1. TlGaBi2 in P4/mmm, -0.8% uniaxial strain along [100]: DFT (PBE) density of states within about 0.2 eV of the Fermi level 0.471 states/eV per atom, energy relative to the unstrained cell 0.142 meV/atom, uniaxial stress, positive in tension -0.162 GPa
2. vanadium niobium telluride (VNbTe<sub>4</sub>), atomically thin sheet: DFT (PBE) density of states within about 0.2 eV of the Fermi level 0.650 states/eV per atom, spin polarisation near the Fermi level -0.73 %, largest spin moment on one atom 0.866 μB
3. L12 Pt3Ga in Pm-3m: DFT (PBE) density of states within about 0.2 eV of the Fermi level 0.628 states/eV per atom, mean Fermi velocity 3.546 10⁵ m/s
4. L12 AuCu<sub>3</sub>, at 16 GPa: PW91 density of states within about 0.2 eV of the Fermi level 0.244 states/eV per atom, mean Fermi velocity 8.873 10⁵ m/s
5. Ir-Pt-Al compound IrPtAl<sub>2</sub> in P4/mmm, #123: vdW-DF density of states within about 0.2 eV of the Fermi level 0.244 states/eV per atom, mean Fermi velocity 8.276 10⁵ m/s
6. alpha-NiS in P63/mmc, started as P63mc: DFT (PBEsol) density of states within about 0.2 eV of the Fermi level 0.661 states/eV per atom, mean Fermi velocity 3.348 10⁵ m/s
7. SbTe<sub>2</sub> in P-3m1, #164: DFT-LDA (remark: doubtful: the k-mesh, or the interpolation on it, may be too coarse) density of states within about 0.2 eV of the Fermi level 0.798 states/eV per atom, mean Fermi velocity 7.701 10⁵ m/s
8. molybdenum cobalt boride (MoCo<sub>2</sub>B<sub>4</sub>) in Immm, #71, -1.5% biaxial strain in the (010) plane: AM05 density of states within about 0.2 eV of the Fermi level 0.254 states/eV per atom, energy relative to the unstrained cell 7.761 meV/atom, mean in-plane stress, positive in tension -10.53 GPa
9. ordered W<sub>0.6</sub>Mo<sub>0.4</sub> in C2/m, #12, -1.6% biaxial strain in the (001) plane: DFT (r2SCAN) density of states within about 0.2 eV of the Fermi level 0.473 states/eV per atom, energy relative to the unstrained cell 14.82 meV/atom, mean in-plane stress, positive in tension -9.450 GPa
10. NiPS<sub>3</sub> in C2/m, #12, +3.6% uniaxial strain along [010], other dimensions held: PBE+D3(BJ) (remark: not the ground state; doubtful: the average over energy may be far from the value at the Fermi level itself, and can even change the other way) density of states within about 0.2 eV of the Fermi level 0.275 states/eV per atom
11. hafnium nitride (HfN) in P6<sub>3</sub>/mmc, #194, -0.8% uniaxial strain along [0001]: DFT (PBE) density of states within about 0.2 eV of the Fermi level 0.253 states/eV per atom, energy relative to the unstrained cell 1.287 meV/atom, uniaxial stress, positive in tension -4.106 GPa
12. bcc Fe in Im-3m, #229: DFT (PBEsol) density of states within about 0.2 eV of the Fermi level 0.939 states/eV per atom, mean Fermi velocity 4.179 10⁵ m/s, spin polarisation near the Fermi level 45.42 %, shear modulus (Hill average) 105.1 GPa, Young's modulus (Hill average) 272.6 GPa, elastic constant C11 324.0 GPa; vs experimental value: shear modulus 82 GPa (polycrystal, electrolytic), Young's modulus 207 GPa (annealed), C11 230 GPa (bcc)
13. YNi<sub>2</sub>B<sub>2</sub>C in I4/mmm, #139, -2% uniaxial strain along [001]: DFT (PBEsol) density of states within about 0.2 eV of the Fermi level 0.426 states/eV per atom, energy relative to the unstrained cell 2.382 meV/atom
14. TaSiC<sub>2</sub> in P3m1, #156: DFT (PBE) density of states within about 0.2 eV of the Fermi level 0.217 states/eV per atom
15. Mg3Au in P63/mmc, +0.8% biaxial strain in the (0001) plane: r2SCAN+D3(BJ) density of states within about 0.2 eV of the Fermi level 0.294 states/eV per atom
16. titanium selenide (TiSe<sub>2</sub>), atomically thin sheet: DFT (PBEsol) density of states within about 0.2 eV of the Fermi level 0.306 states/eV per atom, mean in-plane Young's modulus of the sheet 61.59 N/m
17. HfSnTe4, nanosheet: DFT (PBE) density of states within about 0.2 eV of the Fermi level 0.328 states/eV per atom
18. η2-AlCu in C2/m, +2.4% biaxial strain in the (100) plane: DFT (PBE) density of states within about 0.2 eV of the Fermi level 0.224 states/eV per atom, mean in-plane stress, positive in tension 4.848 GPa
19. Ga in Cmce, #64, -1.2% biaxial strain in the (001) plane: RPBE+D3 density of states within about 0.2 eV of the Fermi level 0.215 states/eV per atom, energy relative to the unstrained cell 2.320 meV/atom, mean in-plane stress, positive in tension -1.334 GPa
20. InGaNAs in R3m, #160, +2.4% biaxial strain in the (0001) plane, other dimensions held: AM05 density of states within about 0.2 eV of the Fermi level 0.276 states/eV per atom
21. cobalt selenide (CoSe) in P6<sub>3</sub>/mmc, #194, on the lattice of CrSe: DFT (PBEsol) density of states within about 0.2 eV of the Fermi level 1.167 states/eV per atom, mean Fermi velocity 2.277 10⁵ m/s, spin polarisation near the Fermi level -41.50 %, largest spin moment on one atom 0.896 μB
22. Mg-Pt compound MgPt in Pm-3m, #221: r2SCAN+rVV10 density of states within about 0.2 eV of the Fermi level 0.467 states/eV per atom, mean Fermi velocity 7.051 10⁵ m/s
23. β-LiAl in Fd-3m, #227: DFT-LDA density of states within about 0.2 eV of the Fermi level 0.178 states/eV per atom, mean Fermi velocity 5.361 10⁵ m/s
24. ordered In<sub>0.5</sub>Ga<sub>0.5</sub>P in R-3m, #166: RPBE density of states within about 0.2 eV of the Fermi level 0.525 states/eV per atom, mean Fermi velocity 6.859 10⁵ m/s